When SrNi(SeO4)2 (R-3) is calculated with r2SCAN+U, the elastic constant C$_{11}$ is 129 GPa, the elastic constant C$_{12}$ is 47.0 GPa, the elastic constant C$_{13}$ is 36.7 GPa, the elastic constant C$_{33}$ is 74.5 GPa, the elastic constant C$_{44}$ is 38.5 GPa and the elastic constant C$_{14}$ is 12.4 GPa.
When Sr$_{5}$Mg (#12) is calculated with r²SCAN, the elastic constant C$_{44}$ is 11.1 GPa, the elastic constant C$_{55}$ is 7.9 GPa, the elastic constant C$_{66}$ is 8.8 GPa, the elastic constant C$_{15}$ is -3.6 GPa, the elastic constant C$_{25}$ is -2.6 GPa and the elastic constant C$_{35}$ is 4.5 GPa.
We ran r²SCAN on Y$_{9}$Al$_{3}$N$_{2}$ (#164) and found that its elastic constant C$_{11}$ is 141 GPa, its elastic constant C$_{12}$ is 38.3 GPa, its elastic constant C$_{13}$ is 33.6 GPa, its elastic constant C$_{33}$ is 146 GPa, its elastic constant C$_{44}$ is 43.8 GPa and its elastic constant C$_{14}$ is -5.6 GPa.
When Ag3VF8 (C222) is calculated with r²SCAN (remark: elastically unstable), the elastic constant C$_{44}$ is 1.8 GPa, the elastic constant C$_{55}$ is -0.5 GPa and the elastic constant C$_{66}$ is -0.1 GPa.
When Ni2In-type CaF$_{2}$ is calculated with r²SCAN (remark: elastically unstable), the elastic constant C$_{11}$ is 108 GPa, the elastic constant C$_{12}$ is 192 GPa, the elastic constant C$_{13}$ is 53.7 GPa, the elastic constant C$_{33}$ is 67.8 GPa and the elastic constant C$_{44}$ is 48.6 GPa.
We ran r²SCAN on BaCuGe (P213) and found that its elastic constant C$_{11}$ is 75.6 GPa, its elastic constant C$_{12}$ is 39.6 GPa and its elastic constant C$_{44}$ is 25.9 GPa.
When Nb$_{4}$AuC$_{3}$ (#194) is calculated with r²SCAN, the elastic constant C$_{11}$ is 420 GPa, the elastic constant C$_{12}$ is 162 GPa, the elastic constant C$_{13}$ is 162 GPa and the elastic constant C$_{33}$ is 380 GPa.
When Cr$_{6}$AlP (#200) is calculated with r²SCAN, the elastic constant C$_{11}$ is 294 GPa, the elastic constant C$_{12}$ is -0.2 GPa and the elastic constant C$_{44}$ is 127 GPa.
We ran r²SCAN on HfTi$_{3}$C$_{2}$Se$_{2}$ (#156) and found that its elastic constant C$_{11}$ is 320 GPa, its elastic constant C$_{12}$ is 84.2 GPa, its elastic constant C$_{13}$ is 93.2 GPa, its elastic constant C$_{33}$ is 336 GPa, its elastic constant C$_{44}$ is 138 GPa and its elastic constant C$_{14}$ is -4.3 GPa.
When Ca$_{2}$ZnHfS$_{5}$ (#36) is calculated with r²SCAN, the elastic constant C$_{11}$ is 134 GPa, the elastic constant C$_{12}$ is 26.1 GPa, the elastic constant C$_{13}$ is 21.2 GPa, the elastic constant C$_{22}$ is 103 GPa, the elastic constant C$_{23}$ is 32.5 GPa and the elastic constant C$_{33}$ is 52.2 GPa.
We ran r2SCAN+U on Zn$_{2}$NiSeO$_{6}$ (#15) and found that its elastic constant C$_{11}$ is 249 GPa, its elastic constant C$_{12}$ is 96.7 GPa, its elastic constant C$_{13}$ is 103 GPa, its elastic constant C$_{22}$ is 292 GPa, its elastic constant C$_{23}$ is 123 GPa and its elastic constant C$_{33}$ is 307 GPa.
When VNi$_{4}$Ge (#12) is calculated with r²SCAN, the elastic constant C$_{46}$ is -30.8 GPa.
When Li$_{3}$TaO$_{4}$ (#13) is calculated with r²SCAN, the elastic constant C$_{11}$ is 177 GPa, the elastic constant C$_{12}$ is 54.6 GPa, the elastic constant C$_{13}$ is 37.5 GPa, the elastic constant C$_{22}$ is 195 GPa, the elastic constant C$_{23}$ is 47.7 GPa and the elastic constant C$_{33}$ is 271 GPa.
When C$_{12}$H$_{16}$CoN$_{6}$O$_{2}$S$_{2}$ (#2) is calculated with r2SCAN+rVV10, the elastic constant C$_{45}$ is 2.1 GPa, the elastic constant C$_{46}$ is 2.2 GPa and the elastic constant C$_{56}$ is 3.1 GPa.
We ran r²SCAN on CoRuRh$_{2}$ (#123) and found that its elastic constant C$_{11}$ is 496 GPa, its elastic constant C$_{12}$ is 105 GPa, its elastic constant C$_{13}$ is 182 GPa, its elastic constant C$_{33}$ is 381 GPa, its elastic constant C$_{44}$ is 181 GPa and its elastic constant C$_{66}$ is 116 GPa.
We ran r²SCAN on La$_{2}$Pd$_{7}$Al$_{12}$ (#174) and found that its elastic constant C$_{11}$ is 175 GPa, its elastic constant C$_{12}$ is 95.8 GPa, its elastic constant C$_{13}$ is 76.3 GPa, its elastic constant C$_{33}$ is 225 GPa and its elastic constant C$_{44}$ is 52.2 GPa.